DFT results

Compound  System  Functional  Remark  Result
elementary step SiHBr<sub>2</sub>* + * → SiHBr* + Br* on C54-TiSi<sub>2</sub>(111) with Si termination  -  rev-vdW-DF2  this method missed its lab check; the saddle has no imaginary mode on a rigid slab  barrier height from the adsorbed reactant to the transition state 0.10 eV
CH<sub>2</sub>NH<sub>2</sub>* dissociation to CHNH<sub>2</sub>* + H* at the (110) surface of molybdenum  -  r2SCAN+rVV10//rev-vdW-DF2  the same calculation in rev-vdW-DF2 missed its lab check  barrier height from the adsorbed reactant to the transition state 0.59 eV
surface reaction CH<sub>2</sub>OH_ads → CHOH_ads + H_ads on Ru(0001) with 3.9 × 10¹⁴ cm⁻² of preadsorbed O  simulation cell of 1.02 nm² in the surface plane  r2SCAN+rVV10//rev-vdW-DF2  the same calculation in rev-vdW-DF2 missed its lab check on clean surfaces' barriers  barrier height from the adsorbed reactant to the transition state 0.51 eV; activation energy of the reverse reaction from the separately adsorbed products 0.70 eV; transition-state energy relative to that on the clean surface, both referenced to the gas phase 0.42 eV
the reaction cyclo[CCCH2CHCCHCH2CH]* → cyclo[CCCH2CHCCCH2CH]* + H* on Ir(111)  -  RPBE//rev-vdW-DF2  -  barrier height from the adsorbed reactant to the transition state 0.68 eV
SiFN(CH<sub>3</sub>)<sub>2</sub>* → N(CH<sub>3</sub>)<sub>2</sub>* + SiF* on Si-terminated tetragonal MoSi<sub>2</sub>(112)  -  rev-vdW-DF2  this method missed its lab check; the surface itself rearranges; the top lies below the separated reactants or products  barrier height from the adsorbed reactant to the transition state 0.14 eV
reaction (Cp)* → CHCHCHCHCH* on Rh(111) precovered with 9.9 O per nm²  simulation cell of 1.01 nm² in the surface plane  r2SCAN+rVV10//rev-vdW-DF2  the same calculation in rev-vdW-DF2 missed its lab check on clean surfaces' barriers; the layer rearranges into a higher form than its reference, and a lower one may exist; the search may have missed a lower arrangement of the layer; the slab's lower magnetic state isn't used  barrier height from the adsorbed reactant to the transition state 1.88 eV; reverse activation barrier from the adsorbed product 0.41 eV; transition-state energy relative to that on the clean surface, both referenced to the gas phase 1.93 eV
dissociation AlCl* → Al* + Cl* on Al/Ni-terminated NiAl(110)  -  optB88-vdW//rev-vdW-DF2  the same calculation in rev-vdW-DF2 missed its lab check; the saddle has no imaginary mode on a rigid slab  barrier height from the adsorbed reactant to the transition state 1.12 eV; transition-state energy relative to the gas-phase reactant -1.14 eV
reaction SiClN(CH<sub>3</sub>)<sub>2</sub>* → N(CH<sub>3</sub>)<sub>2</sub>* + SiCl* on Ni-terminated δ-Ni<sub>2</sub>Si(100) (axes b < a < c)  -  optB88-vdW//rev-vdW-DF2  the same calculation in rev-vdW-DF2 missed its lab check  barrier height from the adsorbed reactant to the transition state 1.02 eV
surface decomposition of Al(CH<sub>3</sub>)* to Al* + CH<sub>3</sub>* on the mixed Al/Rh termination of RhAl(110)  -  RPBE//rev-vdW-DF2  -  barrier height from the adsorbed reactant to the transition state 1.79 eV
the reaction HN(CH3)2* → CH3NHCH2* + H* on W(110)  -  optB88-vdW//rev-vdW-DF2  the same calculation in rev-vdW-DF2 missed its lab check  barrier height from the adsorbed reactant to the transition state 0.69 eV; transition-state energy relative to the gas-phase reactant -0.74 eV
H atom transfer from adsorbed CHCHCHCHCC to the Si-terminated (112) surface of tetragonal WSi<sub>2</sub>, leaving CCHCHCHCC*  -  rev-vdW-DF2  this method missed its lab check; the surface itself rearranges  barrier height from the adsorbed reactant to the transition state 1.22 eV